Q: What does r2SCAN meta-GGA give for Cs₃CuFeO₄ (cesium copper iron oxide) [C2/c, no. 15]?
A: The calculated smallest valence-to-conduction band separation at the same k-point is 1.46 eV.

Task: estimate the r2SCAN meta-GGA result for NaBa₄Bi₃O₁₁ (sodium barium bismuth oxide) [I4mm, no. 107].
Answer: V/N 17 Å³/atom

Q: What does r2SCAN+D4 give for Pt₂SeI₂ [I-4m2, no. 119]?
A: The magnetization M is 0.0 μB/atom.

Q: What does HSE06 hybrid DFT give for As₂SO₆ [P2₁2₁2, no. 18]?
A: The calculated band-gap energy is 5.8 eV.

Task: estimate the r2SCAN meta-GGA result for K3NbO4 [I-42m].
Answer: crystal density 2.86 g/cm³ and cohesive energy per atom 4.89 eV/atom

Q: What does r2SCAN meta-GGA give for LTO La₂CuO₄?
A: The maximal altermagnetic spin-splitting energy is 0.07 eV, the mean altermagnetic spin-splitting energy ⟨ΔE⟩ is 0.009 eV and the energy gain of the most stable altermagnetic configuration over the lowest non-altermagnetic one is 0.0 meV per magnetic atom.

Task: estimate the DD-RSH-CAM result for MgH(BH4) [I212121].
Answer: calculated difference between the lowest direct and fundamental band gaps (E_dir − E_g) in DD-RSH-CAM 0.64 eV

Q: What does r2SCAN meta-GGA give for LaIrP (lanthanum iridium phosphide) [I4₁md, no. 109]?
A: The crystal density is 9.71 g/cm³, the cohesive energy per atom is 6.14 eV/atom and the density of states at the Fermi level is 0.53 per eV per atom.

Task: estimate the r2SCAN meta-GGA result for YAlH₆ (yttrium aluminum hydride) [R-3m, no. 166].
Answer: magnetization M 0.0 μB/atom

Task: estimate the r2SCAN+rVV10 result for La₃(CN₂)₄Br [P2₁/m, no. 11].
Answer: V/N 15 Å³/atom

Task: estimate the r2SCAN meta-GGA result for Ti2VC2 [Fddd].
Answer: formation energy -0.8 eV/atom

Q: What does r2SCAN meta-GGA give for K₃Cr₄S₈ (potassium chromium sulfide) [R3m, no. 160] (remark: the magnetic order is undecided)?
A: The magnetization M is 0.7 μB/atom.

Task: estimate the r2SCAN meta-GGA result for CsZn₄SbP₂ [R-3m, no. 166].
Answer: magnetization M 0.0 μB/atom

Task: estimate the r2SCAN meta-GGA result for LiMn₂O₄ (lithium manganese oxide) [I4₁/amd, no. 141].
Answer: magnetization M 0.0 μB/atom

Q: What does r2SCAN meta-GGA give for MoFeGe₃ (molybdenum iron germanide) [P-4c2, no. 116]?
A: The formation energy is 0.1 eV/atom.

Task: estimate the r2SCAN meta-GGA result for Ti₄N₅ (titanium nitride) [C2/m, no. 12].
Answer: crystal density 4.67 g/cm³, cohesive energy per atom 6.48 eV/atom and density of states at the Fermi level 0.21 per eV per atom